DFT results

B1 MgO, Na atom occupying a Mg lattice site adjacent to a Mg vacancy defect, charge -1, spin 1, about C2v symmetry, nucleus: Mg with 6 O at 2.04 to 2.15 Å, 2.15 Å from the atom with the most spin, mean of 4 alike by PBEsol on HSE06 geometries => e²qQ/h for ²⁵Mg 2.43 MHz, spin density integrated over the atom's Voronoi cell -0.004 electrons